{"compound": "tetragonal CaAg2GaS4", "space_group": "I-42m, #121", "method": "vdW-DF3-opt2", "density of states within about 0.2 eV of the Fermi level [states/eV per atom]": 0.274}
{"compound": "orthorhombic Ti3Pt2PdZn2Al", "space_group": "Amm2, #38", "method": "DFT-r2SCAN", "density of states within about 0.2 eV of the Fermi level [states/eV per atom]": 0.585}
{"compound": "diamond cubic tin", "method": "DFT-HSE06", "density of states within about 0.2 eV of the Fermi level [states/eV per atom]": 0.008}
{"compound": "D0a TiCu3", "system": "ε = -3% along [010], all other strain components zero", "method": "OFR2", "density of states within about 0.2 eV of the Fermi level [states/eV per atom]": 0.639}
{"compound": "rhombohedral Zr2V3Mn", "space_group": "R-3m, #166", "method": "DFT-r2SCAN", "density of states within about 0.2 eV of the Fermi level [states/eV per atom]": 1.071}
{"compound": "NiCu", "space_group": "P-6m2", "system": "on the lattice of PdCu", "method": "PBEsol+SOC", "density of states within about 0.2 eV of the Fermi level [states/eV per atom]": 1.315, "largest spin moment on one atom [μB]": 0.293, "largest orbital moment on one atom, in size [μB]": 0.053}
{"compound": "tetragonal ScPd5P", "space_group": "P4/mmm, #123", "method": "DFT-HSE06", "density of states within about 0.2 eV of the Fermi level [states/eV per atom]": 0.184}
{"compound": "cubic RuCo2Ga", "space_group": "Fm-3m, #225", "system": "cell parameters taken from FeCo2Ga", "method": "DFT-HSE06", "density of states within about 0.2 eV of the Fermi level [states/eV per atom]": 0.233, "spin polarisation near the Fermi level [%]": 15.60, "largest spin moment on one atom [μB]": 1.809}
{"compound": "tetragonal YAgNiGe2", "space_group": "I-4m2, #119", "method": "DFT (LDA)", "density of states within about 0.2 eV of the Fermi level [states/eV per atom]": 0.414}
{"compound": "cubic Pt7Ga", "space_group": "Fm-3m, #225", "method": "DFT-r2SCAN", "remark": "doubtful", "density of states within about 0.2 eV of the Fermi level [states/eV per atom]": 1.111}
{"compound": "hexagonal LaCuAs", "space_group": "P-6m2, #187", "method": "DFT-r2SCAN", "density of states within about 0.2 eV of the Fermi level [states/eV per atom]": 0.736, "mean Fermi velocity [10⁵ m/s]": 3.034, "Drude plasma energy (mean over directions) [eV]": 3.197, "Drude plasma energy (in the basal plane) [eV]": 3.371, "Drude plasma energy (along c) [eV]": 2.818, "resistivity times mean free path, ρλ (mean over directions) [10⁻¹⁶ Ω m²]": 17.71}
{"compound": "orthorhombic ScIrGa2", "space_group": "Cmcm, #63", "system": "uniaxial strain ε = +3% along [010]", "method": "DFT (LDA)", "density of states within about 0.2 eV of the Fermi level [states/eV per atom]": 0.603, "energy relative to the unstrained cell [meV/atom]": 6.510, "uniaxial stress, positive in tension [GPa]": 4.388}